Computed values

Calculations on MnNa6S4 [P6_3mc] with r2SCAN yield a K/G of 2.27, a P-wave velocity VP of 4.87 km/s, a transverse wave speed cT of 2.57 km/s, an average sound speed v_avg of 2.87 km/s, a θD of 306 K and a κL,min of 0.71 W m⁻¹ K⁻¹.
Calculations on Au2AgPd5 [Pbam] with r2SCAN yield a 4d-projected electron count per Pd site in the occupied bands of 9.4, an occupied Pd 4d band centre relative to EF of -2.11 eV, a 4d-projected electron count per Ag site in the occupied bands of 9.8, an occupied Ag 4d band centre relative to EF of -4.15 eV, a 5d-projected electron count per Au site in the occupied bands of 9.7 and an occupied Au 5d band centre relative to EF of -3.92 eV.